{"formula": "anti-CdI2-type dititanium oxide", "xc": "rev-vdW-DF2", "remark": "not checked against measurements", "Gibbs energy of formation, harmonic approximation, 200 °C, O2 pressure 1 bar, from solid Ti [eV/atom]": -1.761, "Gibbs energy of formation, harmonic approximation, 300 °C, O2 pressure 1 bar, from solid Ti [eV/atom]": -1.726, "Gibbs energy of formation, harmonic approximation, 400 °C, O2 pressure 1 bar, from solid Ti [eV/atom]": -1.690}